{"compound": "Cd4SnTe5", "space_group": "No. 139", "method": "r2SCAN+SOC", "heat of formation [eV per atom]": -0.37}
{"compound": "Ca2HgSi", "space_group": "No. 225", "method": "r²SCAN", "heat of formation [eV per atom]": -0.53}
{"compound": "Cs2Cd2SnTe4", "space_group": "No. 12", "method": "MS0", "heat of formation [eV per atom]": -0.69}
{"compound": "ZrSn2S3Se3", "space_group": "P3m1", "method": "r2SCAN+D3(BJ)", "heat of formation [eV per atom]": -0.91}
{"compound": "BeCd2Te3", "space_group": "No. 9", "method": "r²SCAN", "heat of formation [eV per atom]": -0.51}
{"compound": "thortveitite (Sc2Si2O7)", "space_group": "C2/m", "method": "AM05", "heat of formation [eV per atom]": -3.16}
{"compound": "ordered CdS0.25Se0.75", "space_group": "No. 31", "method": "optPBE-vdW", "heat of formation [eV per atom]": -0.64}
{"compound": "MgSc3N", "space_group": "No. 221", "method": "HSE06", "heat of formation [eV per atom]": -0.89}
{"compound": "Mg2SiGeP4", "space_group": "I-4", "method": "SG4", "heat of formation [eV per atom]": -0.31}
{"compound": "TaNb2Os3Rh6", "space_group": "No. 12", "method": "r²SCAN", "heat of formation [eV per atom]": -0.42}
{"compound": "Al5Ge", "space_group": "Cmmm", "method": "vdW-DF-C09", "remark": "doubtful: it includes the strain energy of another functional's geometry", "heat of formation [eV per atom]": 0.05}
{"compound": "AgInSe2", "space_group": "Pmn21", "method": "PBEsol", "heat of formation [eV per atom]": -0.31, "lab value": "AgInSe2 (I-42d): formation enthalpy = -241.8 kJ/mol"}
{"compound": "BaBiO2I", "space_group": "No. 63", "method": "PBEsol", "heat of formation [eV per atom]": -1.95}
{"compound": "Hf2ZrRh", "space_group": "No. 123", "method": "r²SCAN", "heat of formation [eV per atom]": -0.48}
{"compound": "YZn3Co2", "space_group": "No. 65", "method": "LDA", "remark": "doubtful: it includes the strain energy of another functional's geometry", "heat of formation [eV per atom]": -0.21}
{"compound": "Ga7P2As5", "space_group": "R3m", "method": "vdW-DF-cx", "remark": "doubtful: it includes the strain energy of another functional's geometry", "heat of formation [eV per atom]": -0.33}
{"compound": "Li3TaO4 (trilithium tantalate)", "space_group": "No. 12", "method": "SCAN", "remark": "doubtful: it includes the strain energy of another functional's geometry", "heat of formation [eV per atom]": -2.69}
{"compound": "Hf3PtAl3Si2", "space_group": "P-62m", "method": "SCAN+rVV10", "heat of formation [eV per atom]": -0.82}
{"compound": "Sc3S4", "space_group": "No. 139", "method": "r²SCAN", "heat of formation [eV per atom]": -2.21}
{"compound": "ScRhPdCu", "space_group": "Pmmm", "method": "vdW-DF3-opt1", "heat of formation [eV per atom]": -0.69}
{"compound": "Sc3RhAl3Si2", "space_group": "P-62m", "method": "vdW-DF2", "heat of formation [eV per atom]": -0.75}
{"compound": "MoW2B6", "space_group": "No. 166", "method": "RPA@r2SCAN", "heat of formation [eV per atom]": -0.13}
{"compound": "K2CaI2Br2", "space_group": "No. 8", "method": "optB86b-vdW", "remark": "doubtful: it includes the strain energy of another functional's geometry", "heat of formation [eV per atom]": -2.01}
{"compound": "Hf2Ru", "space_group": "P-3m1", "method": "MS1", "heat of formation [eV per atom]": -0.37}